{"formula": "Ge3As4O12", "sg": "R3", "xc": "DFT-PBE", "calculated band gap [eV]": 4.1}
{"formula": "ZrIr2H7", "sg": "C2", "xc": "DFT (r2SCAN)", "calculated band gap [eV]": 0.7}
{"formula": "Ta2Ni3Si", "sg": "P63/mmc", "case": "without spin polarization", "xc": "DFT (r2SCAN)", "calculated band gap [eV]": 0.0}
{"formula": "Ca3LaSb3", "sg": "R3c", "xc": "r2SCAN+rVV10", "calculated band gap [eV]": 0.5}